BaB2SnO6 (space group R-3), -1.5% biaxial strain in the (0001) plane / r²SCAN / strain normal to the (0001) plane 2.318 %
MgYPdAg (space group R3m), on the lattice of MgLaPdAg / r²SCAN / phonon-limited resistivity at 300 K 21.2 μΩ cm
ZrSrP₂O₈ (space group P3̄m1, no. 164) / HSE / energy of formation -2.94 eV/atom
ZnCd₃O₄ (space group P4̄3m, no. 215), +1% biaxial strain in the (110) plane, other dimensions held / GGA-PBEsol (remark: without LO-TO splitting) / top optical phonon 477 cm-1
Y4SbP2Se (space group P2/m) / r2SCAN+D3(BJ) / density of states within about 0.2 eV of the Fermi level 0.239 states/eV per atom
GaInSrSe₄ (space group I222, no. 23) / MACE-MPA-0 (machine-learned potential) / shear modulus (Hill average) 15.70 GPa / Young's modulus (Hill average) 39.62 GPa / highest zone-centre vibration of the computed cell 247.6 cm⁻¹ / Poisson's ratio (Hill average) 0.262 / longitudinal speed of sound in a polycrystal 3.191 km/s / transverse speed of sound in a polycrystal 1.812 km/s
Ti₆Si₂C (space group P6̄2m, no. 189) / HSE / energy of formation -0.74 eV/atom
RuFrF₆ (space group R3̄, no. 148) / HSE (remark: doubtful: two programs disagree under PBEsol) / largest spin moment on one atom 1.899 μB
PdAg₅ (space group R32, no. 155) / DFT-LDA / volume 15.7 Å³/atom
ScYO₂S (space group P4mm, no. 99) / r²SCAN / mean electron mass 0.85 m_e
PbTlTeI (space group R3m, no. 160) / GGA-PBEsol (remark: doubtful) / mean electronic relative permittivity 11.21 / long-wavelength refractive index (mean over directions) 3.349
POCl (space group P4/nmm, no. 129) / SCAN+rVV10 / mean electron mass 0.28 m_e
Sn₈RuMn₃ (space group P422, no. 89) / r²SCAN / density 8.202 g/cm³ / mean distance to the nearest neighbour 2.791 Å / lattice constant a 6.684 Å / lattice constant c 5.508 Å / mean distance from Mn to its 10 nearest neighbours 2.853 Å / mean distance from Ru to its 10 nearest neighbours 2.799 Å
La3Tl2Zn (space group P-3m1) / r²SCAN / calculated band gap 0.00 eV
Li₃As (space group Pm3̄n, no. 223) / r²SCAN / density 2.728 g/cm³ / mean distance to the nearest neighbour 2.514 Å / lattice constant a 4.885 Å / mean distance from the As site to its 12 nearest neighbours 2.731 Å; vs experiment: Li3As (hexagonal, P63/mmc): density = 2.42 g/cm³ (calculated density)
HgNaSbS₄ (space group I4̄, no. 82) / MACE-MPA-0 (machine-learned potential) (remark: without LO-TO splitting) / top optical phonon 364 cm-1
Zn₂KRbAs₂ (space group P3̄m1, no. 164) / HSE / calculated band gap 1.02 eV
GaAlIn₂S₄ (space group Cm, no. 8), +1% biaxial strain in the (010) plane, other dimensions held / DD-r2SCANH / calculated smallest direct gap 2.428 eV
Mg₂BaPAs (space group P3m1, no. 156) / WC / calculated band gap 1.02 eV
Mg₂SSe (space group R3̄m, no. 166) / PET-OMAD-S (machine-learned potential) / bulk modulus 72 GPa
Hg5S4Te (space group R3m) / PET-MAD-S 1.6 (machine-learned potential) / elastic constant C44 10.68 GPa / Poisson's ratio (Hill average) 0.379 / longitudinal speed of sound in a polycrystal 2.991 km/s / transverse speed of sound in a polycrystal 1.322 km/s / elastic Debye temperature 146.6 K
PdRu (space group P3̄m1, no. 164) / PBEsol+DMFT / largest lasting moment of a d shell in the paramagnet 0.140 μB / largest instantaneous moment of a d shell 1.609 μB / mass enhancement of the quasiparticles 1.193
CuRuZrMg (space group P4mm, no. 99) / PET-OMat-S (machine-learned potential) (remark: without LO-TO splitting) / top optical phonon 307 cm-1
Ru2Ni (space group P-62m) / r2SCAN+rVV10 / calculated band gap 0.00 eV